| Crystal | Space group | System | Theory | Remark | Result |
|---|---|---|---|---|---|
| Br in place of one Rh atom 0.5 Å below the Si-terminated MnP-type RhSi(011) surface | - | axes b < a < c, Br relaxes off the site | RPBE on rescaled rev-vdW-DF2 geometries | the same calculation in rev-vdW-DF2 missed its lab check on pure metals; metastable, as the impurity lies lower away from the site | substitution energy (Br taken from gaseous HBr minus ½ H2, Rh returned to solid Rh) 1.42 eV |
| gas-phase reaction Zn(dmp)2 → Zn(dmp) + dmp | - | dmp: 3-dimethylaminopropyl | ωB97M(2)//PBE0-D3(BJ) | not checked against measurements | bond dissociation enthalpy at 298 K 335.6 kJ/mol |
| H-terminated Si(100)-(2×1), one H per surface dimer atom | - | reaction Si-H* + MoO2Cl2 → Si-Cl* + MoHO2Cl, 1.18 nm² cell | optB88-vdW//r²SCAN+rVV10 | r2SCAN+rVV10 missed its lab check on barriers | transition-state energy (relative to the separated reactants) 0.46 eV |
| the gas-phase dissociative electron attachment e⁻ + MoH2Cl3 → MoH2Cl2⁻ + Cl | - | - | ωB97M-V//ωB97X-D3(BJ) | not checked against measurements | thermochemical threshold energy at 0 K 0.74 eV |
| product complex (PC) for the ligand exchange MoF6(g) + Zn(C2H5)2(g) → Mo(C2H5)F5(g) + Zn(C2H5)F(g) | - | singlet | PW6B95-D3(BJ)//ωB97X-D3(BJ) | not checked against measurements | enthalpy at 298 K relative to the separated reactants -126.3 kJ/mol |
| octafluorocyclobutane adsorbed on TiN(111), with a full layer of NH in the places of the next N | - | coverage 1.08 per nm², intact | r²SCAN+rVV10 | an idealized termination | net Bader charge on the adsorbate -0.05 e; work function change on adsorption 0.03 eV |
| gaseous N,N'-dimethyl-2,4-pentanediimine (enamine) (Hnacnac) | - | C atom (bonded to 3 H and N; C-N 1.44 Å), isolated molecule | RPBE ΔSCF on r²SCAN+rVV10 geometries | - | core-level C 1s binding energy (from the vacuum level, calibrated to one measured line) 291.49 eV; core-level C 1s binding-energy shift (relative to C bonded to 4 H in gaseous CH4) 0.65 eV |
| amorphous InGaZnO4 | - | In atom (bonded to 6 O at 2.07 to 2.32 Å), defect-free, quenched sample 4 | r²SCAN with semicore states | such values missed their lab check, which had only other elements; a learned potential made the glass | quadrupole coupling C_Q of ¹¹⁵In -215 MHz |
| amorphous SiO2 with 4.1 OH per nm² | - | reaction O-H* + ZnEt2 → O-ZnEt* + C2H6 (ZnEt2 = diethylzinc) at a full inhibitor layer of (dimethylamino)trimethylsilane (bound by SiMe3(NMe2) + H* → SiC3H9* + C2H7N; 2.8 per nm²), less one molecule per cell,, 1.45 nm² cell | r²SCAN+rVV10 | one patch of a glass that a learned potential made; the slab has a lower form | reacting H-C distance at the transition state 1.44 Å; reacting Zn-O distance at the transition state 2.12 Å; reacting O-H distance at the transition state 1.23 Å; reacting Zn-C distance at the transition state 2.12 Å |
| a vacancy of O at the 180° domain wall on (100) in polar orthorhombic (Pca21) ZrO2 | - | with the tetragonal pattern kept and the polar layers in register, charge 0, defect at (0.25, 0.75, 0.25) of the non-polar parent's cell, 3-fold O site, one defect per 51 Å² of wall | LDA on r²SCAN+rVV10 geometries | not checked against measurements; the wall slides freely from some places; the fixed cell favours places midway through a step | binding energy to the wall (positive if they attract) 0.140 eV |
| bare Ru(0001) | - | reaction SiMe3(OMe) → C4H11OSi* + H* (by C-H scission; SiMe3(OMe) = methoxytrimethylsilane), 1.01 nm² cell | r²SCAN+rVV10 | this method missed its lab check on barriers | activation barrier (from the adsorbed state) 0.38 eV; transition-state energy (relative to the separated reactants) -0.67 eV |
| uptake of one C4H6O6 molecule by [NbO(OH)3(H2O)2](aq) to produce [Nb(C4H4O6)(OH)3(H2O)](aq) with loss of 2 H2O | - | ligand, in any protonation state: L-tartrate | ωB97M-V/SMD//B3LYP-D4 with no outer waters | not checked against measurements, and ωB97M-V/SMD's mean absolute error on binding constants is 8.1 log units | log10 of the equilibrium constant at 25 °C 6.5; standard Gibbs energy of reaction at 25 °C -37.3 kJ/mol |
| Mo | Im-3m | Sb on Mo's site at the coherent twin boundary on (112) | RPBE on r²SCAN geometries | not checked against measurements | segregation energy (on the site nearest the fault plane, negative if bound) -0.267 eV |
| gaseous [GaH3]2 | - | name: gallium trihydride dimer | CCSD(T)//ωB97X-D3(BJ) | - | vertical ionization energy 11.19 eV |
| gas-phase dissociative electron attachment e⁻ + Si(CH2Ph)Cl3 → SiCl3⁻ + CH2Ph | - | - | r²SCAN-D4//ωB97X-D3(BJ) | not checked against measurements | thermochemical threshold energy at 0 K 0.40 eV |
| monoclinic P21/c ZrO2 with 6.25% cation-site Ba doping and 3.12% of O sites vacant for charge compensation | - | clamped to the polar phase's (001) plane at -2% biaxial strain, in its own lowest orientation, one quasi-random Zr30Ba2O62 cell | HSE06 on r²SCAN+rVV10 geometries | not checked against measurements | theoretical band gap (counting any defect levels) 5.3 eV |